Calculations on an ordered monolayer of the sulfonic acid C8H18O3S (R-SO3H → RSO3* + ½ H2, R = octyl) on adsorbate-free Ni(111) surface (4.81 molecules per nm², 1 per cell) with optB88-vdW on rev-vdW-DF2 geometries (remark: not checked against measurements; uncertain by about 0.2 μB) yield a change in the ferromagnetic slab's spin moment on coating of 0.2 μB per molecule.